SnCa in Cmcm / PBE / density of states within about 0.2 eV of the Fermi level 0.503 states/eV per atom
HgCdCs₂Cl₆ in Fm-3m / LDA / volume 27.3 Å³/atom
B2NP in R3m / PBEsol / formation energy -0.35 eV/atom
cubic ScB₁₂, (001) facet, 3.7-Å-thick slab / r2SCAN+rVV10 / density of states within about 0.2 eV of the Fermi level 0.355 states/eV per atom